Simulation summary

Q: What does HSE06 give for PtZn2Si (space group No. 194)?
A: The lowest ω_opt(Γ) (< 0 if imaginary) is 55.08 cm^-1.

Task: estimate the HSE06 result for Ba2Ga3Si (space group No. 191).
Answer: lowest ω_opt(Γ) (< 0 if imaginary) 64.53 cm^-1